Computed values

| Formula | Symmetry | Functional | Result |
|---|---|---|---|
| Zr2Ti2Se3S5 | Cm | rVV10 | compression modulus 37 GPa |
| Ta3Ru | P4/mmm | r²SCAN | calculated energy gap 0.00 eV |